{"formula": "InGaZnO4", "sg": "P2/m", "case": "hafnium-tungsten pair (Hf_In–W_In), cations ordered, sites In with 6 O at a mean 2.19 Å and In with 6 O at a mean 2.19 Å, net moment 1 μB at charge +3 and 2 μB at charge +2, taken in its metastable configuration at charge +2", "xc": "HSE06", "remark": "the pair isn't bound at some charges; such energies were too low in their lab check", "vertical photoionization energy (electron release from charge +2) [eV]": 1.47, "vertical emission energy if radiative (hole capture at charge +2) [eV]": 1.55}
{"formula": "monoclinic ZrO2", "case": "yttrium-for-zirconium substitution, net spin moment: 2 μB for charge +1, 1 μB for charge 0, metastable defect configuration for charge +1", "xc": "HSE06", "remark": "the same atoms are lower as another defect; the host also self-traps holes; such energies were too low in their lab check", "vertical photoionization energy (hole release from charge +1) [eV]": 1.47}
{"formula": "HfZrO4", "sg": "Pc", "case": "strontium-for-hafnium substitution, spin magnetic moments of 1 and 0 μB in charge states -1 and -2, respectively", "xc": "DD-r²SCAN", "remark": "one charge is never the lowest (negative U); the host also self-traps holes; such values missed their lab check", "vertical photoionization energy (hole release from charge -1) [eV]": 3.09}
{"formula": "monoclinic HfO2", "sg": "P21/c", "case": "silicon-vacancy pair (Si_Hf–V_O), at the O site with 3 Hf neighbors (average distance 2.08 Å), spin moment 1 μB in the -1 charge state and 0 μB in the -2 charge state", "xc": "HSE06", "remark": "such energies were too low in their lab check", "vertical photoionization energy (electron release from charge -2) [eV]": 1.32}
{"formula": "β-Si3N4", "case": "aluminum-carbon pair (Al_Si–C_Si), spin magnetic moments of 0 and 1 μB in charge states -1 and -2, respectively", "xc": "DD-r²SCAN", "remark": "the pair isn't bound at some charges; such values missed their lab check", "vertical photoionization energy (electron release from charge -2) [eV]": 3.29, "vertical emission energy if radiative (hole capture at charge -2) [eV]": 3.66}
{"formula": "rutile TiO2", "sg": "P42/mnm", "case": "Ni on Ti's site, net spin 1 μB at charge +1 and 0 μB at charge 0", "xc": "DD-r²SCAN", "remark": "one charge is never the lowest (negative U); the spin is unsure; the same atoms are lower as another defect; depends on the cell's size; the host also self-traps holes; such values missed their lab check", "vertical photoionization energy (hole release from charge +1) [eV]": 1.52}
{"formula": "bixbyite In2O3", "sg": "Ia-3", "case": "C on O's site next to interstitial H, net spin 1 μB at charge +2 and 0 μB at charge +1", "xc": "HSE06", "remark": "it has rearranged away from the named sites; one charge is never the lowest (negative U); a lower electronic state was found; such energies were too low in their lab check", "vertical photoionization energy (electron release from charge +1) [eV]": 1.47}